Calculated properties

DD-r2SCANH with spin-orbit coupling run on ZrSnO₄ in P2/c finished: computed Eg = 6.2 eV
r2SCAN+rVV10 run on Sb₂AsSe₂ in C2/m finished: degree of elongation of the equilibrium particle shape = 1.15, equilibrium morphology flatness = 1.69, surface area fraction of the dominant form on the equilibrium crystal shape = 40 %, surface energy weighted by Wulff facet area fractions = 0.42 J m⁻², formation energy of a 5 nm nanoparticle = -0.104 eV atom⁻¹, Wulff shape sphericity Ψ = 0.871
PBEsol run on Ni7Cu3 in R-3m finished: shear modulus = 93 GPa, modulus of elasticity in tension = 242 GPa
r2SCAN run on Ag₂SeF₆ in P4₂/mnm finished: separation between the self-trapped electron level and the bottom of the conduction band = 3.16 eV, self-trapping energy EST for electrons = 1.46 eV, self-trapping energy EST of an electron polaron on a metal or metalloid atom = 0.00 eV
a fit to the RPA's screening (on r2SCAN's bands) run on Be₂PbSiP₄ in I4̄ finished: inverse screening length μ = 1.25 Å⁻¹
vdW-DF3-opt2 run on Th₂C(0001) slab in R3̄m finished: surface energy σ = 0.8 J m⁻²
r2SCANh run on NaLi16Tl15Zn16S32 in P1 finished: computed Eg = 2.8 eV
HSE06 run on GdI₂ in P6₃/mmc finished: computed Eg^dir = 1.68 eV
r2SCAN run on Fe₂Co₂Al(011̄5) slab in R3̄m (remark: on (01−15), with the saddle 0.13 eV below the gas) finished: dissociative adsorption barrier of gas-phase H₂ (r2SCAN) = 0 eV
r2SCAN+U run on Ca8HoCr7F40 in P-1 finished: mean atomic volume = 14 A^3/atom
r2SCANh run on Li15CuTa16O48 in P-1 finished: net magnetization = 0.0 μB per atom
r2SCAN run on RuAl₄(1 0 2) slab in P4̄2₁c finished: surface energy σ = 1.5 J m⁻²
HSE06 run on β-HgB₄O₇ finished: computed Eg = 3.6 eV
r2SCAN run on Cu₃AsSe₄(0 1 0) slab in Pmn2₁, slab: large finished: ΔE_H* (r2SCAN) = -0.024 eV
DD-r2SCANH run on KNa₃Li₁₂Si₄O₁₆ in I4/m finished: computed Eg = 9.1 eV
r2SCAN run on Cu₂Ta₄O₁₁ in C2/c finished: net magnetization = 0.0 μB per atom
r2SCAN run on DyAgO₂ in R3̄m, neutral O vacancy (remark: 4f moments left out) finished: M_tot(with vacancy) − M_tot(pristine) = 0.00 Bohr magnetons
HSE06+D3 run on Cu2HgSiS4 in Pmn21 finished: mean atomic volume = 19 A^3/atom
HSE06 run on ZnBe3Te4 in P-43m finished: computed Eg = 2.7 eV
PBEsol run on ScO in Pmmn finished: calculated density = 3.58 g/cm^3, decomposition energy ΔEd (compound minus competing phases) = 83 meV per atom, DOS(EF) = 0.23 per eV per atom
r2SCAN run on SnNbO4 in Cm, neutral O vacancy, O-rich finished: formation energy E_f = 2.6 eV
r2SCAN run on Pd4Au3Zn in I4/mmm finished: calculated density = 14.30 g/cm^3, decomposition energy ΔEd (compound minus competing phases) = 24 meV per atom, atomisation energy per atom = 3.75 eV atom⁻¹, DOS(EF) = 0.51 per eV per atom
r2SCAN run on Dy₂InTe in P4/mmm, non-spin-polarized (remark: 4f levels left out) finished: computed Eg = 0.0 eV
r2SCAN run on BaPd₂Zn₂ in I4/mmm finished: calculated density = 7.53 g/cm^3, decomposition energy ΔEd (compound minus competing phases) = 57 meV per atom, atomisation energy per atom = 3.15 eV atom⁻¹, DOS(EF) = 0.34 per eV per atom
r2SCAN+rVV10 run on LiSiB in F4̄3m finished: mean atomic volume = 10 A^3/atom
r2SCAN, against HSE06's band edges run on rock-salt MgSe, As incorporated on the Se sublattice finished: donor transition level below the conduction band minimum = 2.10 eV, acceptor transition level relative to the valence band maximum = 0.89 eV, deepest defect level measured from the nearest band edge = 0.89 eV
r2SCAN+rVV10 run on MnMo₃Sb₄O₄F₃₆ in P1 finished: calculated density = 3.91 g/cm^3, decomposition energy ΔEd (compound minus competing phases) = 38 meV per atom, atomisation energy per atom = 4.03 eV atom⁻¹
the study of a defect (r2SCAN+rVV10, against HSE06's band edges) run on Hg₂Cd₂ZnSe₅ in I4̄m2, Ni in an interstitial position finished: defect formation energy at mid-gap under the most favorable growth conditions = 1.25 eV, interstitial formation energy at mid-gap (elemental reference) = 0.96 eV
r2SCAN run on Ag₂CdIn₂S₅(1 1 0) slab in I4̄2d finished: surface energy σ = 0.5 J m⁻²
r2SCANh run on Rb₄LaBi(IO₃)₁₀ in C2 finished: mean atomic volume = 18 A^3/atom
r2SCAN run on CoAl₂Si₂ in C2/m finished: shear modulus = 65 GPa, modulus of elasticity in tension = 168 GPa
r2SCAN+U run on weberite Na₂NiCrF₇ finished: shear modulus = 37 GPa, modulus of elasticity in tension = 95 GPa